BeLa2Sb2Te (No. 187), pressurized to 3 GPa | DFT (r2SCAN) | ΔV/V: -7.087 %
Pb4SnS4Te (No. 160), uniaxially strained by +3% along [010] | DFT (LDA) | total energy per atom referenced to zero strain: 4.592 meV/atom | stress along the uniaxial loading direction (positive for tension): 1.903 GPa